Task: estimate the PBE0-D3(BJ) result for the gas-phase reaction Mn(triaz)2 → Mn(triaz) + triaz (triaz: 1,3-diisopropyltriazenido) (remark: not checked against measurements).
Answer: bond dissociation enthalpy at 298 K 368.3 kJ/mol and reaction entropy at 298 K and 1 bar 205 J/(mol K)

Task: estimate the CCSD(T)//PBE0-D3(BJ) result for the gas-phase reaction Zr(SiCl3)(NMe2)3 → Zr(NMe2)3 + SiCl3 (remark: not checked against measurements).
Answer: bond dissociation enthalpy at 298 K 328.6 kJ/mol

Task: estimate the ωB97M(2)//PBE0-D3(BJ) result for the gas-phase reaction SeMeCl → SeCl + Me.
Answer: bond dissociation enthalpy at 298 K 264.1 kJ/mol

Q: What does ωB97M-V//PBE0-D3(BJ) give for the gas-phase reaction PH2(nPr) → PH2 + nPr?
A: The bond dissociation enthalpy at 298 K is 297.5 kJ/mol, the Gibbs energy of reaction at 298 K and 1 bar is 244 kJ/mol, the Gibbs energy of reaction at 500 K and 1 bar is 207 kJ/mol and the Gibbs energy of reaction at 700 K and 1 bar is 170 kJ/mol.

Task: estimate the ωB97M(2)//PBE0-D3(BJ) result for the gas-phase reaction SnMe2Cl2 → SnMeCl2 + Me.
Answer: bond dissociation enthalpy at 298 K 293.2 kJ/mol

Task: estimate the ωB97M-V//PBE0-D3(BJ) result for the gas-phase reaction Ir(nacnac)3 → Ir(nacnac)2 + nacnac (nacnac: N,N'-dimethyl-2,4-pentanediiminato) (remark: not checked against measurements).
Answer: bond dissociation enthalpy at 298 K 361.9 kJ/mol, Gibbs energy of reaction at 298 K and 1 bar 281 kJ/mol, Gibbs energy of reaction at 500 K and 1 bar 227 kJ/mol and Gibbs energy of reaction at 700 K and 1 bar 174 kJ/mol

Task: estimate the ωB97M(2)//PBE0-D3(BJ) result for the gas-phase reaction NbF4(OiPr) → NbF4 + OiPr (remark: not checked against measurements).
Answer: bond dissociation enthalpy at 298 K 399.8 kJ/mol

Q: What does ωB97M(2)//PBE0-D3(BJ) give for the gas-phase reaction W(CO)5(PEt3) → W(CO)5 + PEt3 (remark: this method missed its lab check)?
A: The bond dissociation enthalpy at 298 K is 243.5 kJ/mol.

Task: estimate the r2SCAN-D4//PBE0-D3(BJ) result for the gas-phase reaction Zr(OMe)4(PH3) → Zr(OMe)4 + PH3 (remark: not checked against measurements).
Answer: bond dissociation enthalpy at 298 K 13.2 kJ/mol

Q: What does CCSD(T)//PBE0-D3(BJ) give for the gas-phase reaction SiF3(NHMe) → SiF3 + NHMe (remark: not checked against measurements)?
A: The bond dissociation enthalpy at 298 K is 470.7 kJ/mol.

Q: What does PBE0-D3(BJ) give for the gas-phase reaction BMe2(OH) → BMe2 + OH (remark: not checked against measurements)?
A: The bond dissociation enthalpy at 298 K is 604.7 kJ/mol and the reaction entropy at 298 K and 1 bar is 163 J/(mol K).

Task: estimate the CCSD(T)//PBE0-D3(BJ) result for the gas-phase reaction Zn(SiH3)2 → Zn(SiH3) + SiH3.
Answer: bond dissociation enthalpy at 298 K 283.3 kJ/mol

Q: What does r2SCAN-D4//PBE0-D3(BJ) give for the gas-phase reaction GeH3(NHMe) → GeH3 + NHMe (remark: not checked against measurements)?
A: The bond dissociation enthalpy at 298 K is 293.3 kJ/mol.

Q: What does CCSD(T)//PBE0-D3(BJ) give for the gas-phase reaction ScCp2Cl → ScCp2 + Cl (remark: not checked against measurements)?
A: The bond dissociation enthalpy at 298 K is 494.5 kJ/mol.

Q: What does ωB97M-V//PBE0-D3(BJ) give for the gas-phase reaction Ru(hfac)2(CO)2 → Ru(hfac)2(CO) + CO (hfac: hexafluoroacetylacetonato) (remark: this method missed its lab check)?
A: The bond dissociation enthalpy at 298 K is 164.1 kJ/mol, the Gibbs energy of reaction at 298 K and 1 bar is 118 kJ/mol, the Gibbs energy of reaction at 500 K and 1 bar is 86 kJ/mol and the Gibbs energy of reaction at 700 K and 1 bar is 54 kJ/mol.

Q: What does ωB97M-V//PBE0-D3(BJ) give for the gas-phase reaction MoO2(iPr-amd)2 → MoO(iPr-amd)2 + O (iPr-amd: N,N'-diisopropylacetamidinato) (remark: not checked against measurements; the functionals disagree widely)?
A: The bond dissociation enthalpy at 298 K is 497.0 kJ/mol, the Gibbs energy of reaction at 298 K and 1 bar is 454 kJ/mol, the Gibbs energy of reaction at 500 K and 1 bar is 424 kJ/mol and the Gibbs energy of reaction at 700 K and 1 bar is 393 kJ/mol.

Q: What does ωB97M(2)//PBE0-D3(BJ) give for the gas-phase reaction TaCl5(thf) → TaCl5 + THF (thf: tetrahydrofuran) (remark: not checked against measurements)?
A: The bond dissociation enthalpy at 298 K is 110.3 kJ/mol.

Q: What does ωB97M(2)//PBE0-D3(BJ) give for the gas-phase reaction MoCl3(OiPr)2 → MoCl3(OiPr) + OiPr (remark: not checked against measurements)?
A: The bond dissociation enthalpy at 298 K is 287.5 kJ/mol.

Q: What does PBE0-D3(BJ) give for the gas-phase reaction GeMe3(acac) → GeMe2(acac) + Me (acac: acetylacetonato)?
A: The bond dissociation enthalpy at 298 K is 227.2 kJ/mol and the reaction entropy at 298 K and 1 bar is 140 J/(mol K).

Task: estimate the ωB97M-V//PBE0-D3(BJ) result for the gas-phase reaction Ti(NMe2)3(NSi2H6) → Ti(NMe2)3 + NSi2H6 (NSi2H6: disilylamido) (remark: not checked against measurements; unsure, as CCSD(T) disagrees).
Answer: bond dissociation enthalpy at 298 K 415.8 kJ/mol, Gibbs energy of reaction at 298 K and 1 bar 357 kJ/mol, Gibbs energy of reaction at 500 K and 1 bar 316 kJ/mol and Gibbs energy of reaction at 700 K and 1 bar 277 kJ/mol

Task: estimate the PBE0-D3(BJ) result for the gas-phase reaction SiH3(OCH2CF3) → SiH3 + OCH2CF3 (remark: not checked against measurements).
Answer: bond dissociation enthalpy at 298 K 435.2 kJ/mol and reaction entropy at 298 K and 1 bar 166 J/(mol K)

Task: estimate the PBE0-D3(BJ) result for the gas-phase reaction SnMe3(OEt) → SnMe3 + OEt (remark: not checked against measurements).
Answer: bond dissociation enthalpy at 298 K 321.8 kJ/mol and reaction entropy at 298 K and 1 bar 177 J/(mol K)

Q: What does r2SCAN-D4//PBE0-D3(BJ) give for the gas-phase reaction ZrMe(OMe)3 → ZrMe(OMe)2 + OMe (remark: not checked against measurements)?
A: The bond dissociation enthalpy at 298 K is 467.7 kJ/mol.

Task: estimate the ωB97M(2)//PBE0-D3(BJ) result for the gas-phase reaction AlMe2(NH2) → AlMe2 + NH2 (remark: not checked against measurements).
Answer: bond dissociation enthalpy at 298 K 464.1 kJ/mol